When Fe3Au8 in C2/m, #12 is calculated with SevenNet-l3i5 (machine-learned potential) (remark: doubtful: it relaxed to a cell whose proportions differ from the given one's by over 8%), the wavenumber of the lowest-lying optical phonon at the Brillouin zone centre (negative if imaginary) is 22.83 cm-1. We ran MACE-MPA-0 (machine-learned potential) on Pu2O2Se in P-3m1, #164 and found that its wavenumber of the lowest-lying optical phonon at the Brillouin zone centre (negative if imaginary) is 71.21 cm-1. We ran HSE06 hybrid DFT on TiZnAl in P63/mmc, #194 and found that its wavenumber of the lowest-lying optical phonon at the Brillouin zone centre (negative if imaginary) is 97.20 cm-1. When Be4HgTe5 in I-4m2, #119 is calculated with PET-OMat-S+D3(BJ) (machine-learned potential), the wavenumber of the lowest-lying optical phonon at the Brillouin zone centre (negative if imaginary) is 28.03 cm-1. When Fe14CoGa in Cmmm, #65 is calculated with PET-OMat-S (machine-learned potential), the wavenumber of the lowest-lying optical phonon at the Brillouin zone centre (negative if imaginary) is 91.58 cm-1. We ran PET-OMat-S (machine-learned potential) on AlB2-type uranium disilicide (+3% equibiaxial strain in (10-10), other strain components zero) and found that its wavenumber of the lowest-lying optical phonon at the Brillouin zone centre (negative if imaginary) is 136.0 cm-1. We ran PET-OMat-S (machine-learned potential) on TiNb3P4 in Pmm2, #25 and found that its wavenumber of the lowest-lying optical phonon at the Brillouin zone centre (negative if imaginary) is 82.24 cm-1. We ran PET-OMat-S (machine-learned potential) on NiCuSn2 in P21/m, #11 and found that its wavenumber of the lowest-lying optical phonon at the Brillouin zone centre (negative if imaginary) is 56.79 cm-1. When Zn2Hf7O16 in R-3, #148 is calculated with SevenNet-0 (machine-learned potential), the wavenumber of the lowest-lying optical phonon at the Brillouin zone centre (negative if imaginary) is 62.40 cm-1. When InSbCl6 in C2/m, #12 is calculated with GGA-PBEsol, the wavenumber of the lowest-lying optical phonon at the Brillouin zone centre (negative if imaginary) is -61.40 cm-1. We ran GGA-PBEsol on InGa3AsBi3 in Amm2 and found that its wavenumber of the lowest-lying optical phonon at the Brillouin zone centre (negative if imaginary) is 23.93 cm-1. We ran HSE06 hybrid DFT on Pb2IrBiO6 in R-3, #148 and found that its wavenumber of the lowest-lying optical phonon at the Brillouin zone centre (negative if imaginary) is 50.02 cm-1. We ran SevenNet-0 (machine-learned potential) on Zn3CuSe4 in P-43m, #215 and found that its wavenumber of the lowest-lying optical phonon at the Brillouin zone centre (negative if imaginary) is 68.37 cm-1. When UHg2 in P6/mmm, #191 is calculated with r2SCAN meta-GGA (remark: doubtful), the wavenumber of the lowest-lying optical phonon at the Brillouin zone centre (negative if imaginary) is 48.21 cm-1. When PtAl5 in P-3m1, #164 is calculated with MACE-MPA-0 (machine-learned potential), the wavenumber of the lowest-lying optical phonon at the Brillouin zone centre (negative if imaginary) is 59.29 cm-1. We ran GGA-PBEsol on CrMn3 in Pm-3m and found that its wavenumber of the lowest-lying optical phonon at the Brillouin zone centre (negative if imaginary) is 182.8 cm-1. When Fe6In2N in Fm-3m, #225 is calculated with MACE-MPA-0 (machine-learned potential), the wavenumber of the lowest-lying optical phonon at the Brillouin zone centre (negative if imaginary) is 77.26 cm-1. We ran Stillinger-Weber (force field) on Cd2HgZnTe4 in Pm, #6 and found that its wavenumber of the lowest-lying optical phonon at the Brillouin zone centre (negative if imaginary) is 47.62 cm-1. When C18H12N6NiS4 in P-1, #2 (external pressure of 1 GPa) is calculated with SevenNet-l3i5+D3(BJ) (machine-learned potential), the wavenumber of the lowest-lying optical phonon at the Brillouin zone centre (negative if imaginary) is 48.05 cm-1. When FePd8 in I4/mmm, #139 is calculated with EAM (force field), the wavenumber of the lowest-lying optical phonon at the Brillouin zone centre (negative if imaginary) is 104.9 cm-1. We ran MACE-MPA-0 (machine-learned potential) on LuMoO4 in I41/amd, #141 and found that its wavenumber of the lowest-lying optical phonon at the Brillouin zone centre (negative if imaginary) is -32.80 cm-1. We ran rev-vdW-DF2 on a freestanding sheet of AlSe (aluminum monoselenide) (under an in-plane biaxial strain of -1%) and found that its wavenumber of the lowest-lying optical phonon at the Brillouin zone centre (negative if imaginary) is 59.62 cm-1. When Nb3Ru4In in R-3m, #166 is calculated with MACE-MPA-0 (machine-learned potential), the wavenumber of the lowest-lying optical phonon at the Brillouin zone centre (negative if imaginary) is 92.34 cm-1. We ran PET-OMat-S (machine-learned potential) on VFeCoRh in Pmmm and found that its wavenumber of the lowest-lying optical phonon at the Brillouin zone centre (negative if imaginary) is 148.9 cm-1. When ZrCr6Ge6 in P6/mmm, #191 is calculated with PET-OMat-S (machine-learned potential), the wavenumber of the lowest-lying optical phonon at the Brillouin zone centre (negative if imaginary) is 104.2 cm-1. When Zr4CoGa3 in Pmm2, #25 is calculated with PET-OMat-S (machine-learned potential), the wavenumber of the lowest-lying optical phonon at the Brillouin zone centre (negative if imaginary) is 67.34 cm-1. When CoNi3Cu2 in P-3m1, #164 is calculated with EAM (force field), the wavenumber of the lowest-lying optical phonon at the Brillouin zone centre (negative if imaginary) is 111.2 cm-1. We ran GGA-PBEsol on WMoIr2Co4 in Amm2, #38 and found that its wavenumber of the lowest-lying optical phonon at the Brillouin zone centre (negative if imaginary) is 100.2 cm-1. When Fe2Pd9Cu in P4/mmm, #123 is calculated with EAM (force field), the wavenumber of the lowest-lying optical phonon at the Brillouin zone centre (negative if imaginary) is 72.81 cm-1. We ran HSE06 hybrid DFT on FeIr4Cd3 in P4/mmm, #123 and found that its wavenumber of the lowest-lying optical phonon at the Brillouin zone centre (negative if imaginary) is 34.26 cm-1. When MoCu5 in Cmmm is calculated with PET-OMat-S (machine-learned potential), the wavenumber of the lowest-lying optical phonon at the Brillouin zone centre (negative if imaginary) is -55.53 cm-1. When Hf2AlO5 in Cmcm is calculated with MACE-MPA-0 (machine-learned potential), the wavenumber of the lowest-lying optical phonon at the Brillouin zone centre (negative if imaginary) is 58.89 cm-1.